Task: estimate the PBEsol result for monoclinic Hf2ZrSe4S2 (#8).
Answer: energy of formation -1.34 eV per atom

Q: What does r2SCAN give for Ti3CoIr2Al6 (Cmmm)?
A: The energy of formation is -0.64 eV per atom.

Task: estimate the HSE06 result for rhombohedral iridium platinum nickel silicide (IrPtNiSi3) (#160).
Answer: energy of formation -0.47 eV per atom

Q: What does r²SCAN+SOC give for orthorhombic Zr4CN3 (#38)?
A: The energy of formation is -1.25 eV per atom.

Task: estimate the BLYP result for tetragonal Sn-Cu-In compound Sn2CuIn (#123).
Answer: energy of formation 0.36 eV per atom

Q: What does TM give for K3P (P63/mmc)?
A: The energy of formation is -0.24 eV per atom.

Q: What does PET-OMat-S (machine-learned potential) give for rhombohedral Al4BAs3P2 (#160)?
A: The energy of formation is -0.33 eV per atom.

Q: What does GAM give for Sr4BiTe2Br (I4/mmm)?
A: The energy of formation is -1.22 eV per atom.

Task: estimate the r2SCAN result for orthorhombic indium gallium oxide (InGaO3) (#54).
Answer: energy of formation -1.87 eV per atom

Task: estimate the WC result for FeCoB (Ima2) (remark: doubtful: it includes the strain energy of another functional's geometry).
Answer: energy of formation -0.32 eV per atom

Q: What does PET-MAD-S 1.6+D3(BJ) (machine-learned potential) give for hexagonal Al3P2As (#186)?
A: The energy of formation is -0.66 eV per atom.

Task: estimate the r²SCAN+rVV10 result for monoclinic HfSn2Se5Te (#8).
Answer: energy of formation -0.70 eV per atom